Simulation summary

[rev-vdW-DF2] InScAsI (P-6m2): lattice constant a = 3.998 Å, lattice constant c = 18.67 Å, density = 4.647 g/cm³, mean distance to the nearest neighbour = 2.763 Å
[PET-OMAD-S+D3(BJ) (machine-learned potential)] InGa4P5 (#119): energy of formation = -0.32 eV/atom
[DFT-PBEsol] CdHgO2 (#123): density of states within about 0.2 eV of the Fermi level = 0.170 states/eV per atom, mean Fermi velocity = 3.678 10⁵ m/s
[WC] RhAl (rhodium aluminide) (#221), fixed NiAl cell: density of states within about 0.2 eV of the Fermi level = 0.219 states/eV per atom, mean Fermi velocity = 6.454 10⁵ m/s
[PBEsol+D3(BJ)] In2GaAs3 (#9) (remark: doubtful: so small a gap may close between the k-points): computed band gap = 0.06 eV
[PBE+D3(BJ)] In3GaSe2S2 (#156), (0001) biaxial strain, ε = -3%: volume = 25.5 Å³/atom
[r²SCAN+D3(BJ)] Ga3AlN4 (#215), (001) biaxial strain, ε = +2%: volume = 11.5 Å³/atom
[DFT-PBEsol] Hf2CoNiSi2 (R3m), -0.5% uniaxial strain along [0001]: density of states within about 0.2 eV of the Fermi level = 1.244 states/eV per atom, spin polarisation near the Fermi level = -16.92 %, largest spin moment on one atom = 0.269 μB, energy relative to the unstrained cell = 0.215 meV/atom, uniaxial stress, positive in tension = -0.729 GPa